Computed values

orthorhombic Bi3TiHfCu (space group Pmm2, No. 25) | PBEsol | lattice constant a: 3.875 Å | b lattice parameter: 3.990 Å | lattice parameter c: 8.495 Å | theoretical density: 11.59 g/cm³ | mean nearest-neighbour (NN) spacing: 2.884 Å | minimum distance from Ti to its nearest neighbors: 2.877 Å